Calculated properties

Task: estimate the DFT-PBEsol result for nickel incorporated on the palladium sublattice (site 2 of 3) in RhPd3Te6 in #146 (1 in 12).
Answer: ΔE_sub 0.4 eV

Task: estimate the DFT-r2SCAN result for titanium incorporated on the scandium sublattice in Sc3RuGa3Ge2 in #157 (1 in 9).
Answer: ΔE_sub 1.0 eV

Q: What does DFT-r2SCAN give for niobium incorporated on the zinc sublattice in InGaZnO4 (indium gallium zinc oxide) in #160 (1 in 4)?
A: The ΔE_sub is 0.8 eV.

Q: What does DFT (LDA) give for gallium incorporated on the zinc sublattice in CdHg2ZnS4 in #160 (1 in 4) (remark: doubtful: it includes the strain energy of another functional's geometry)?
A: The ΔE_sub is 0.8 eV.

Task: estimate the DFT-r2SCAN result for antimony incorporated on the phosphorus sublattice in Ca4PBr5 in #12 (1 in 4).
Answer: ΔE_sub 0.9 eV

Q: What does PET-OMat-S (machine-learned potential) give for antimony incorporated on the tin sublattice in MgTl2SnS4 in #121 (1 in 4)?
A: The ΔE_sub is 1.4 eV.

Task: estimate the PET-OMAD-S (machine-learned potential) result for lithium incorporated on the silver sublattice in AgCu7 in #69 (1 in 4).
Answer: ΔE_sub -0.4 eV

Q: What does DFT-PBEsol give for thallium incorporated on the aluminum sublattice in Zr3In2Al in #123 (1 in 4)?
A: The ΔE_sub is 0.7 eV.

Task: estimate the DFT-HSE06 result for chlorine incorporated on the sulfur sublattice (4-fold site) in Zr5S8 in #166 (1 in 32) (remark: doubtful: the cells may differ in a second way, such as a distortion that only some of them made, so their differences needn't come from the stated change).
Answer: ΔE_sub -0.2 eV

Q: What does DFT-PBEsol give for indium incorporated on the aluminum sublattice (site 1 of 2) in Al4Zr2C5 in #12 (1 in 12) (remark: doubtful: it relaxed to a cell whose proportions differ from the given one's by over 8%)?
A: The ΔE_sub is 2.9 eV.

Task: estimate the DFT-PBEsol result for arsenic incorporated on the selenium sublattice in ordered SnSe0.25Te0.75 in #65 (1 in 4) (remark: doubtful).
Answer: ΔE_sub 0.9 eV

Task: estimate the PET-OMAD-S (machine-learned potential) result for titanium incorporated on the niobium sublattice (site 3 of 5) in ordered NbAs0.5P0.5 in #5 (1 in 16).
Answer: ΔE_sub -0.3 eV